Calculated properties

As2Te3, two-dimensional (2D) nanosheet by HSE06 -> calculated width of the largest electronic gap close to E_F 0.954 eV, calculated energy gap between occupied and unoccupied states 0.954 eV
ZrPtSi (F-43m) by PBE -> calculated width of the largest electronic gap close to E_F 1.336 eV, calculated energy gap between occupied and unoccupied states 1.336 eV
Na2Te (Fm-3m) by PBE+D3 -> calculated width of the largest electronic gap close to E_F 2.122 eV, calculated energy gap between occupied and unoccupied states 2.122 eV
ordered Mg0.2Zn0.8S (R3m, rhombohedral), substitutional I impurity at the S site (I_S) (site 1 of 5), 20% I-doped by LDA -> calculated width of the largest electronic gap close to E_F 1.305 eV, calculated energy gap between occupied and unoccupied states 0.000 eV
Al2GaAsSb2 (Cm, monoclinic), neutral Sb-site vacancy (V_Sb), 30-atom host supercell by PBE+D3 (remark: doubtful: the moment doesn't fit the electron count, so bands are partly filled on this k-mesh) -> calculated width of the largest electronic gap close to E_F 0.344 eV, calculated energy gap between occupied and unoccupied states 0.000 eV
Bi2ScSbTe6 (Cm, monoclinic), neutral antisite Bi on the Te sublattice (Bi_Te) (site 1 of 6), 30-atom host supercell by r2SCAN0 -> calculated width of the largest electronic gap close to E_F 0.504 eV, calculated energy gap between occupied and unoccupied states 0.000 eV
Cu2AlGaSe4 (I-4) by PBE+D3(BJ) -> calculated width of the largest electronic gap close to E_F 0.284 eV, calculated energy gap between occupied and unoccupied states 0.284 eV; vs experimental value: CuAl0.5Ga0.5Se2 (alloy): band gap = 2.21 eV (single crystal, 10 K, from A exciton series, wavelength-modulated reflectivity)
Sc2Ge2Te5 (P-3m1, trigonal), substitutional Sb impurity at the Te site (Sb_Te) (next to 6 Ge), substituted fraction x = 1/20 by MS2 -> calculated width of the largest electronic gap close to E_F 0.583 eV, calculated energy gap between occupied and unoccupied states 0.000 eV